Computed values

(112̄0)-oriented AlNTi₂ MAX phase surface, film 4.5 angstroms in thickness by DFT (LDA) (remark: doubtful: it includes the strain energy of another functional's geometry) -> γ_surf 2.55 J m⁻²
Cs2GaBSe6 (P21) by DFT-PBE -> harmonic average of the effective mass of holes over crystal directions 1.665 m₀, ΔE_mix vs. P21/c CsBSe₃ and P21/c CsGaSe₃ 3.402 meV atom⁻¹
(0 0 1)-oriented C54 Si₂Ti surface (Fddd, orthorhombic), film 8.5 angstroms in thickness by DFT-PBE (remark: doubtful: it includes the strain energy of another functional's geometry) -> γ_surf 1.90 J m⁻²
rhombohedral AlGa₂InO₆ (R3, rhombohedral) by DFT-PBE -> ρ_calc 6.024 g cm⁻³, average distance from each atom to its closest neighbor 1.949 Å, unit cell dimension a 5.118 Å, unit-cell parameter c 13.75 Å, average distance d_avg from Ga to the 6 nearest atoms 2.040 Å, average distance d_avg from Al to the 6 nearest atoms 1.952 Å
tetragonal CdTe₂Zn (P4̄m2, tetragonal), In_Zn center, 12.5% In doping, -2% biaxial strain in the (001) plane by PBEsol+D3 (remark: doubtful) -> net spin magnetisation per cell 0.000 Bohr magnetons, largest local spin magnetic moment μ_spin 0.000 Bohr magnetons
(112̄0)-oriented rhombohedral AsGa₄P₂Sb surface (R3m, rhombohedral), film 10.2 angstroms in thickness by r2SCAN+D3(BJ) -> EA 4.15 eV
(0 0 1)-oriented monoclinic Mo₄Nb₃ surface (C2/m, monoclinic), film 14.2 angstroms in thickness by DFT (LDA) -> DOS within ~0.2 eV of EF 0.786 states/eV per atom
rhombohedral MnO₃Zr (R3c, rhombohedral), Fe_Mn center, 1 out of 8 by DFT-PBE -> ΔE_sub 1.18 eV